Si(OH)$_2$F–OSiH$_3$ + H$_3$O⁺(aq) (Si–O acid hydrolysis, SiO$_2$ cluster model), 1 further explicit water, etchant at 1 mol/L, associative path by DLPNO-CCSD(T)/CBS//B3LYP-D4 plus ωB97M-V/SMD solvation (remark: this method missed its lab check; a structure keeps a stray imaginary mode; with so few waters the separated reactants lie too high, so the etchant seems too reactive) -> Gibbs energy barrier at 25 °C (largest rise from the reactants or any minimum reached first) 86.0 kJ/mol, log10 of the Eyring rate per bond in s⁻¹ (25 °C, 1 mol/L of etchant) -2.3
HF-mediated hydrolytic Ge–Ge scission of GeH$_2$(GeH$_3$)-GeH$_3$, a cluster model for germanium, in water, 3 additional explicit H₂O, etchant at 1 mol L⁻¹, alternative pathway (direct, no adduct) rather than the lowest found by ωB97M-V/C-PCM//B3LYP-D4 (remark: this method missed its lab check; rough, as a constrained structure stands in for a saddle; ωB97M-V's barriers for Ge and SiGe are far above those from measured etch rates) -> Gibbs energy barrier at 25 °C (largest rise from the reactants or any minimum reached first) 196.4 kJ/mol
Si-Si bond cleavage in SiH(SiH$_3$)$_2$-SiH$_3$ (a cluster model of silicon) by HF$_2$⁻ in aqueous solution, with 3 extra explicit water molecules and 1 M etchant, via an associative route by r2SCAN-D4/SMD//B3LYP-D4 (remark: this method missed its lab check) -> Gibbs energy barrier at 25 °C (largest rise from the reactants or any minimum reached first) 113.0 kJ/mol, log10 of the Eyring rate per bond in s⁻¹ (25 °C, 1 mol/L of etchant) -7.0
aq. HO$_2$⁻ oxidation of GeH$_3$-SnH$_3$ (Ge-Sn bond, cluster model for GeSn), 3 additional explicit water molecules, 1 M etchant, single-step oxidation by ωB97M-V/SMD//B3LYP-D4 (remark: this method missed its lab check) -> Gibbs energy barrier at 25 °C (largest rise from the reactants or any minimum reached first) 107.5 kJ/mol, log10 of the Eyring rate per bond in s⁻¹ (25 °C, 1 mol/L of etchant) -6.0, log10 of the second-order Eyring rate constant per bond in L mol⁻¹ s⁻¹ (25 °C, dilute limit) -6.0
Si–O bond cleavage by aqueous OH⁻ in the low-k organosilicate cluster model Si(CH$_3$)$_2$(OH)-OSi(OH)$_3$, with 3 extra explicit water molecules and 1 M etchant, via an associative route by ωB97M-V/C-PCM//B3LYP-D4 (remark: this method missed its lab check) -> Gibbs energy barrier at 25 °C (largest rise from the reactants or any minimum reached first) 83.1 kJ/mol, log10 of the Eyring rate per bond in s⁻¹ (25 °C, 1 mol/L of etchant) -1.8
aqueous cleavage of the Ge-O bond of Ge(OH)3-OSiH3 (a cluster model of SiGe's oxide) by water (helped by NH3), with 3 extra explicit water molecules and 1 M etchant, via an associative route by LC-ωPBE-D3(BJ)/SMD//B3LYP-D4 (remark: this method missed its lab check) -> Gibbs energy barrier at 25 °C (largest rise from the reactants or any minimum reached first) 42.5 kJ/mol, log10 of the Eyring rate per bond in s⁻¹ (25 °C, 1 mol/L of etchant) 5.4
the aqueous cleavage of the B-N bond of B(OH)2-NHSiH3 (a cluster model of SiBN) by F⁻, 3 further explicit waters, etchant at 1 mol/L, an alternative to the lowest path found, associative path by r2SCAN-D4/SMD//B3LYP-D4 (remark: this method missed its lab check) -> Gibbs energy barrier at 25 °C (largest rise from the reactants or any minimum reached first) 66.9 kJ/mol
the aqueous cleavage of the Si-N bond of Si(NHSiH3)3-NH2 (a cluster model of silicon nitride) by H2O2 (keeping its O-O bond), 3 further explicit waters, etchant at 1 mol/L, associative path by r2SCAN-D4/SMD//B3LYP-D4 (remark: this method missed its lab check; ωB97M-V's Si-N barriers are far below those from measured etch rates) -> Gibbs energy barrier at 25 °C (largest rise from the reactants or any minimum reached first) 44.2 kJ/mol, log10 of the Eyring rate per bond in s⁻¹ (25 °C, 1 mol/L of etchant) 5.0